1. S6Sc3U (P21/m): r²SCAN magnetic moment 0.00 μB/atom
2. Ag4SbSn (P4/mmm): r²SCAN calculated VBM–CBM gap 0.00 eV
3. Ga2HfSc2 (P4/mbm): r²SCAN atomic volume 19.9 A^3/atom
4. HfO2 (C2/m): r²SCAN + SOC valence-band spin splitting 0.00 meV, linear spin-splitting coefficient for holes 0.00 eV Å, spin splitting ΔCB 0.00 meV, CB spin-splitting coefficient α 0.00 eV Å
5. AlTi (Cmcm): r²SCAN imaginary part of the dielectric constant due to interband transitions at 3 eV 13, imaginary part of the dielectric constant due to interband transitions at 5 eV 9.2
6. GaS4Y6 (Cmcm): r²SCAN optical reflectivity R at 450 nm 37 %, optical reflectivity R at 550 nm 51 %, optical reflectivity R at 633 nm 56 %, optical reflectivity R at 650 nm 56 %
7. PuSr3Te4 (P4/mmm): r²SCAN+rVV10 Pu spin moment magnitude (with SOC) 5.29 μ_B
8. As4Ca2Ir3 (Fmmm): r²SCAN unscreened plasma frequency 2.55 eV, Fermi-surface rms average of vF 2.94 ×10⁵ m/s, bulk resistivity × electron mean free path 24.1 ×10⁻¹⁶ Ω m², smallest intraband plasma frequency 2.12 eV, largest principal plasma frequency 3.22 eV, ρ × λ (best axis) 16.5 ×10⁻¹⁶ Ω m²
9. F6Li2Zr (C2/c): r²SCAN density-of-states mass of conduction electrons 14 m_0, effective density of states for electrons at T = 300 K 1.3e+21 cm^-3, ΔE to next CB 0.10 eV, hole mass 7.0 m_0, hole density-of-states effective mass 9.0 m_0, valence-band effective DOS at 300 K 6.8e+20 cm^-3
10. AlGaPtSc (C2/m): r²SCAN atomic volume 17.1 A^3/atom
11. BaNi3S3 (P63/m): r²SCAN atomic volume 18.0 A^3/atom
12. Ba4H4ICl3 (P4mm): r²SCAN+rVV10 shifted to the HSE06 gap static refractive index n(0) 1.89, ε∞ 3.56, refractive index n (λ = 589 nm) 1.93, birefringence in the long-wavelength limit 0.009, birefringence at a wavelength of 589 nm 0.008, Abbe's number 29
13. Ba4GeP (I41/amd): r²SCAN phosphorus 3p occupation number per atom 4.9, centre of gravity of the occupied P 3p states with respect to the Fermi energy -2.28 eV
14. TiPt2 (Immm): r²SCAN stiffness coefficient c44 123 GPa, stiffness coefficient c55 63.2 GPa, stiffness coefficient c66 128 GPa
15. Cl8HgNa3Tl3 (R-3m): r²SCAN+rVV10 dNN(Hg–Cl) 2.70 Å, dNN(Na–Cl) 2.79 Å, dNN(Tl–Cl) 3.17 Å
16. Y2ScMg (Imm2): r²SCAN yttrium 4d occupation number per atom 2.3, centre of gravity of the occupied Y 4d states with respect to the Fermi energy -0.92 eV, scandium 3d occupation number per atom 1.8, centre of gravity of the occupied Sc 3d states with respect to the Fermi energy -0.70 eV
17. AmKSe4Si (P21): r²SCAN+rVV10 atomic volume 28.2 A^3/atom
18. Sc6Rh5Sn (Immm): r²SCAN average Bader charge of Sc 1.56 e, average Bader charge of Rh -1.66 e, average Bader charge of Sn -1.07 e
19. Hf2Mn3Si (C2/m): r²SCAN nearest-neighbour Mn–Mn distance 2.49 Å, dNN(Mn–Si) 2.51 Å, dNN(Hf–Si) 2.91 Å
20. Ge5Ir3Y2 (Cmc21): r²SCAN density of states at the Fermi level 0.36 per eV per atom
21. CaINiO6 (P312): r²SCAN effective mass of electrons in the (001) plane 3.0 m_0, me*[001] 14 m_0
22. NiP2Zr6 (P-62m): r²SCAN absorption cross section per unit volume of a small sphere in water from 400 to 700 nm 15 μm²/μm³, absorption cross section per unit volume of a small sphere in water from 700 to 1350 nm 4.3 μm²/μm³
23. Mg2Rh3Ir3B4 (Pm): r²SCAN formation energy per atom -0.50 eV per atom
24. Br8Li3Pu2 (P-1): r²SCAN+rVV10 saturation magnetization 0.35 T